| formula | case | theory | remark | result |
|---|---|---|---|---|
| conversion of aqueous [Cu(H$_{2}$O)$_{6}$]²⁺ to [Cu(C$_{5}$H$_{7}$O$_{2}$)(H$_{2}$O)$_{4}$]⁺ with uptake of one C$_{5}$H$_{7}$O$_{2}$⁻ and loss of 2 H$_{2}$O | ligand, in any protonation state: acetylacetonate | r²SCAN-D4/SMD//B3LYP-D4 with no outer waters | the same calculation in ωB97M-V/SMD missed its lab check; the method's mean absolute error on like measurements is 8.8 log units | log10 K$_{assoc}$ at T = 25 °C 22.3 |
| the aqueous cleavage of the B-O bond of B(OH)2-OSi(OH)3 (a cluster model of borosilicate glass) by OH⁻ with N(CH3)4⁺ | 3 further explicit waters, etchant at 1 mol/L, its parts already together, associative path | r²SCAN-D4/SMD//B3LYP-D4 | this method missed its lab check | activation free energy at 25 °C (largest rise from the reactants or any earlier minimum) 34.7 kJ mol⁻¹; log10(k$_{Eyring}$/s⁻¹) per bond at 25 °C with 1 mol/L pre-associated etchant 6.7 |